Computed values

Compound; Symmetry; Theory; Remark; Total magnetic moment per atom [μB per atom]; measured
In3O3Sc; R-3; DFT (r2SCAN); -; 0.00; -
L12 MnPt3; Pm-3m; DFT (r2SCAN); -; 1.14; saturation moment per atom = 1.03 μB (Cu3Au type, 77 K)
BaZrSe3; Cmc21; r2SCAN+rVV10; -; 0.00; -
AuSnTcTeTh2; R3m; DFT (r2SCAN); -; 0.00; -
Ca2Fe3Si4; Cmcm; DFT (r2SCAN); the magnetic order is undecided; 0.73; -
Al20Cu3Sb21; P3; DFT (r2SCAN); -; 0.00; -
GaLa2O6Y; P2_1/c; DFT (r2SCAN); -; 0.00; -
Al3Cu3Ni2S8; P1; DFT (r2SCAN); the magnetic order is undecided; 0.00; -